Within r²SCAN, B7C2N7 (R3m) is found to have a crystallographic density Dx of 3.50 g/cm³, an E_compound − E_competing phases of 133 meV atom⁻¹ and an atomisation energy per atom of 6.81 eV per atom.
Rh2Tl3 (No. 140) was studied in r²SCAN, where its shear modulus of elasticity equals 26 GPa and its Young's modulus equals 72 GPa.
Within r2SCAN+rVV10, Ni2SeBr2 (P63/mmc) is found to have a mean atomic volume of 20.3 Å³/atom.
ordered Mg0.5Hg0.5O (No. 166) was studied in r²SCAN, where its mean atomic volume equals 13.3 Å³/atom.
Within r²SCAN, Cs3MnO3 (No. 2) is found to have a calculated band gap of 1.80 eV.
CaBeSi (No. 194) was studied in GGA-PBE, where its crystallographic density Dx equals 2.25 g/cm³, its E_compound − E_competing phases equals 26 meV atom⁻¹, its atomisation energy per atom equals 3.74 eV per atom and its electronic DOS g(EF) equals 0.28 per eV per atom.
Y2MnCo3 (No. 53) was studied in r²SCAN, where its largest local moment equals 3.34 Bohr magnetons, its μ0M equals 0.75 T, its Fermi-level spin polarization magnitude equals 41 % and its energy advantage of parallel spin alignment over the best alternative arrangement equals 75 meV per magnetic atom.
Within r2SCAN+U, Ruddlesden-Popper Sr3Cr2O7 (No. 139) is found to have a largest local moment of 1.65 Bohr magnetons, a μ0M of 0.00 T and an energy advantage of parallel spin alignment over the best alternative arrangement of -61 meV per magnetic atom.
Within r²SCAN, MnIrBeSi (No. 216) is found to have a magnetization M of 1.00 μ_B/atom.
Na4CoO4 (No. 2) was studied in GGA-PBE, where its magnetization M equals 0.00 μ_B/atom.
KTiSe2 (No. 166) was studied in GGA-PBEsol (remark: the magnetic order is undecided), where its magnetization M equals 0.22 μ_B/atom.
La2AuI2 (R-3m) was studied in r2SCAN+rVV10, where its largest local moment equals 0.11 Bohr magnetons, its μ0M equals 0.05 T, its Fermi-level spin polarization magnitude equals 34 % and its energy advantage of parallel spin alignment over the best alternative arrangement equals 11 meV per magnetic atom.
Within r²SCAN, GdAuSi (No. 187) is found to have a largest local moment of 7.14 Bohr magnetons, a μ0M of 1.34 T, a Fermi-level spin polarization magnitude of 15 % and an energy advantage of parallel spin alignment over the best alternative arrangement of 15 meV per magnetic atom.
Pb2Fe5O9 (No. 12) was studied in r2SCAN+U, where its mean atomic volume equals 14.4 Å³/atom.
Mn6BeB2H (No. 69) was studied in r²SCAN, where its crystallographic density Dx equals 6.80 g/cm³, its E_compound − E_competing phases equals 82 meV atom⁻¹, its atomisation energy per atom equals 3.94 eV per atom and its electronic DOS g(EF) equals 0.23 per eV per atom.
Within HSE06, on r2SCAN+rVV10's cells, Ba4NI4F (No. 23) is found to have a HSE06 band gap pressure coefficient of -140 meV per GPa and a HSE06 band gap volume deformation potential of 3.52 eV.